compound, space group, case, functional, remark, "change in fault energy per 1% of sites, estimated for a dilute random solid solution [mJ/m²]"
ruthenium metal, Fm-3m, substitutional Be on the Ru site at the (111) intrinsic stacking fault, r²SCAN (VASP), this method missed its lab check, 8.9